Simulation summary

vdW-DF-C09 run on cubic IrO2 (iridium dioxide) (No. 205) finished: D(E) averaged from about 0.4 eV below to about 0.4 eV above E_F = 0.621 states/eV per atom
DFT (PBEsol) run on orthorhombic Al2 Au3 (No. 62), Ag substituting for Au (Ag_Au) (next to 6 Al and 4 Au), 1 in every 24 substituted finished: ΔE_sub = 0.69 eV